## Cu3Ni3Ti2 (space group R32)
revTPSS results
calculated density: 7.97 g cm⁻³
total density of states (TDOS) at EF: 0.48 per eV per atom

## Ba2Gd2O5 (space group P4mm)
r²SCAN results
calculated density: 6.52 g cm⁻³
signed distance to the hull of all other phases (positive above): 105 meV/atom
cohesive energy: 6.14 eV/atom

## AuPtBa2 (space group Amm2)
r²SCAN results
calculated density: 8.79 g cm⁻³
signed distance to the hull of all other phases (positive above): 14 meV/atom
cohesive energy: 4.11 eV/atom
total density of states (TDOS) at EF: 0.54 per eV per atom

## CeBi2O4Se (space group P4/mmm)
r2SCAN+rVV10 results
calculated density: 8.82 g cm⁻³
signed distance to the hull of all other phases (positive above): 18 meV/atom
cohesive energy: 5.04 eV/atom